Crystal; Space group; System; measured; Functional; Formation energy [eV per atom]
YMoSe3; P21/c; no spin; -; r2SCAN+rVV10; -1.28
Zn2InN; P1; -; -; r2SCAN; -0.01
LiMn2Ge; Fm-3m; -; -; r2SCAN; -0.17
Mn2GeTaSe6; P3; -; -; r2SCAN+rVV10; -0.69
Nb2MoZn6; P63/mmc; -; -; r2SCAN; -0.19
Co2InAlO6; P21/c; -; -; r2SCAN+U; -1.89
HgAs2S4; C2; -; -; r2SCAN; -0.16
BaCuGaP2; Imma; -; -; r2SCAN; -0.74
Li5SbTe; I4_1md; -; -; r2SCAN+rVV10; -0.90
Rb3Ag4F12; Im-3m; -; -; r2SCAN; -1.92
YMo4N5; P4/mmm; -; -; r2SCAN; -0.80
Sr3CuNbN4; Pnna; treated as non-magnetic; -; r2SCAN; -0.96
CsFeMoO5; Pnna; -; -; r2SCAN; -2.03
Y2MnBBi; P2; -; -; r2SCAN+rVV10; -0.63
MgSO3·5H2O; P-1; -; -; r2SCAN+rVV10; -1.32
SrTiC; P4/nmm; -; -; r2SCAN; -0.23
chalcopyrite BeSiN2; I-42d; -; -; r2SCAN; -1.40
CrNb5O6; I4/mmm; -; -; r2SCAN; -2.13
V2ZnSi3; C2; -; -; r2SCAN; -0.27
Zn2N; R-3m; -; -; r2SCAN; 0.00
BaCoInO4; P2_12_12_1; -; -; r2SCAN+U; -1.93
ScMn3Si; Fm-3m; -; -; r2SCAN; -0.32
PdCu2Sb2; P2_1/m; -; -; PBEsol; -0.16
molybdenum mononitride; P6_3/mmc; -; MoN (phase not stated): formation enthalpy -17 kcal/mol; r2SCAN; -0.50
Hf3S5; R-3m; -; -; r2SCAN+rVV10; -1.80
NbNF2; P2_1/c; -; -; r2SCAN+rVV10; -2.43
KLiMg2Sb2; P-3m1; -; -; HSEsol; -0.63
AlNb3O6; P6322; -; -; r2SCAN; -2.71
CaB2H8; C222; -; -; r2SCAN; -0.16
Sc3MoN5; R-3m; -; -; r2SCAN; -1.51
Ni2VGe; P6_3/mmc; -; -; PBEsol; -0.29
strontium fluoride; P6_3mc; -; SrF2 (Fm-3m): formation enthalpy -1214 kJ/mol (298 K); r2SCAN; -4.13